Calculated properties

clean Cu(111) single-crystal surface, ordered monolayer of the thiol C12H23F3S (R-SH → RS* + ½ H2, R = 12,12,12-trifluorododecyl), packing density 3.64 molecules/nm², 1 per supercell / r2SCAN+rVV10 on rev-vdW-DF2 geometries (remark: not checked against measurements; without the metal adatoms that real thiolates bind) / grafting energy per molecule from the vapour onto the ungrafted surface (favourable when negative) -2.43 eV
isolated neutral He–Fe atom pair, lowest state found, impact parameter b = 0, vs. E_cm / scalar-relativistic PBE0 (remark: not checked against measurements) / r_min at 1000 eV 0.219 Å / r_min at 3000 eV 0.1178 Å